Computed values

Sn2CdMgP2As2 (P1) by PBEsol => calculated smallest direct gap 0.432 eV
Sn3SiGe4 (Pmm2), under 3 GPa pressure by HSE06 (remark: doubtful) => calculated smallest direct gap 0.286 eV
gallium tantalum selenide (GaTaSe4) (P2/c) by HSEsol => calculated smallest direct gap 1.047 eV
hafnium platinum selenide (HfPt2Se6) (R-3), with the lattice vectors of HfPt2S6 by rVV10 => calculated smallest direct gap 0.686 eV
YSc2InN4 (Pmm2), +2% biaxial strain in the (010) plane, other dimensions held by SCAN0 => calculated smallest direct gap 2.775 eV
AgPS (Pnma), +1.2% biaxial strain in the (001) plane by LAK => calculated smallest direct gap 0.716 eV
gallium aluminum nitride (GaAlN2) (P4/mmm), biaxially strained by -1% in the (100) plane by r²SCAN => calculated smallest direct gap 2.908 eV
cesium magnesium silver oxide (CsMgAgO2) (Cmme) by HSEsol => calculated smallest direct gap 2.473 eV
Al2In3P2As3 (R3m), under biaxial strain of +1% in the (0001) plane, other dimensions fixed by B3LYP => calculated smallest direct gap 1.123 eV, energy relative to the unstrained cell 2.414 meV/atom, mean in-plane stress, positive in tension 1.444 GPa
rubidium yttrium scandium selenide (Rb2YScSe4) (P2/m), +2.4% uniaxial deformation along [001] by PBEsol => calculated smallest direct gap 1.416 eV
TlTeH (P-1), under biaxial strain of +1.6% in the (100) plane, other dimensions fixed by B3LYP (remark: doubtful) => calculated smallest direct gap 0.996 eV
RbCsGeBr4 (I4mm), under biaxial strain of +2% in the (110) plane, other dimensions fixed by HSE06 => calculated smallest direct gap 1.807 eV